compound, system, functional, remark, result
gaseous BH2N(C(CH3)(NCH(CH3)2))(CH(CH3)2), -, PBE0-D3(BJ), -, B-H distance 1.21 Å; B-N distance 1.59 Å; shortest C-N distance 1.320 Å; longest C-N distance 1.44 Å; shortest C-C distance 1.480 Å; longest C-C distance 1.52 Å
amorphous HfO2 with 6.7 F per nm², "reaction Hf* + 4 F* + C2H6(g) → Hf vacancy + HfF3(C2H5)(g) + HF(g) at a top Hf atom (originally bonded to 5 F and 1 O), 1.19 nm² cell", ωB97M-V//r²SCAN+rVV10, "r2SCAN+rVV10 missed its lab check on which materials etch; one patch of a glass that a learned potential made; the surface is metastable, as it has a lower form", overall reaction energy per atom removed 6.79 eV